{"compound": "fluorite CdF2", "space_group": "Fm-3m", "system": "(111) surface, 15.8 Å film", "method": "DFT (PBE)", "computed energy gap [eV]": 3.04, "measured": "bulk CdF2 (cubic fluorite, Fm-3m): band gap 8.0 eV"}
{"compound": "NbV2MoO6", "space_group": "R3", "method": "PET-OMat-S (machine-learned potential)", "remark": "doubtful: it relaxed to a cell whose proportions differ from the given one's by over 8%", "bulk modulus [GPa]": 156}
{"compound": "Ge₂Sr (11-20) surface", "space_group": "#164", "system": "slab thickness = 8.2 Å", "method": "r2SCAN meta-GGA", "surface energy [J/m2]": 0.67}
{"compound": "Pb4SeS3", "space_group": "Pm-3m", "method": "DFT (PBE)", "bulk modulus [GPa]": 51}
{"compound": "2H-CSi", "method": "HSE06@PBE", "computed direct band gap [eV]": 5.081, "measured": "CSi (cubic, F-43m): smallest direct gap 6.0 eV (300 K)"}
{"compound": "tetragonal HfO₃Sr (100) surface", "system": "slab thickness = 11.6 Å", "method": "DFT (PBE)", "E_vac − E_VBM [eV]": 5.95}
{"compound": "O₂Sn (0001) surface", "space_group": "#152", "system": "slab thickness = 10.4 Å", "method": "HSE06+D3(BJ)", "E_vac − E_CBM [eV]": 5.16, "measured": "O2Sn (P42/mnm): electron affinity 4.3 eV"}
{"compound": "MoO₆W", "space_group": "#38", "system": "two-dimensional (2D) nanosheet, 3 layers thick", "method": "DFT-LDA", "remark": "doubtful", "WF [eV]": 8.27}
{"compound": "Cu3Au-type MnNi₃", "method": "DFT-LDA", "density of electronic states g(E) within roughly 0.2 eV on either side of the Fermi level [states/eV per atom]": 1.289, "Fermi-surface average of vF [10⁵ m/s]": 1.983, "spin polarization ratio near the Fermi energy [%]": 20.36, "highest spin magnetic moment among all atomic sites [μ_B]": 2.797, "measured": "ordered moment 3.2 μB (for Mn, ordered alloy)"}
{"compound": "AlGa₃In₂N₆", "space_group": "#8", "method": "DFT (PBE)", "ΔHf [eV atom⁻¹]": -0.38}
{"compound": "four-layer hexagonal BaO₃Ru", "system": "neutral ruthenium vacancy, 40-atom supercell, elemental reference states", "method": "r2SCAN meta-GGA", "remark": "doubtful: it includes the strain energy of another functional's geometry", "E_f [eV]": 2.49}
{"compound": "Al₄MnNi₃", "space_group": "#123", "method": "DFT (PBEsol)", "C13 [GPa]": 139.0, "C33 [GPa]": 192.3, "C44 [GPa]": 133.1, "highest spin magnetic moment among all atomic sites [μ_B]": 2.035, "Hill-averaged Poisson ratio": 0.281}
{"compound": "BaCa₃Hg₄Sr₂", "space_group": "#6", "method": "DFT (PBEsol)", "V/N [Å³/atom]": 33.2}
{"compound": "SeTe₅W₃", "system": "two-dimensional (2D) nanosheet", "method": "r2SCAN meta-GGA", "remark": "doubtful: the cell and its end members may not have kept one structure", "alloy formation energy referenced to the corresponding WTe₂ and WSe₂ sheets [meV/atom]": 8.131}
{"compound": "Bi₂MnTe₄", "system": "two-dimensional (2D) nanosheet, at an in-plane biaxial strain of +0.8%", "method": "DFT (PBEsol)", "E_vac − E_CBM [eV]": 4.15}
{"compound": "Ge₃Ni₄Pt₄Si₅", "space_group": "#6", "method": "MACE-MPA-0 (machine-learned potential)", "bulk modulus [GPa]": 152}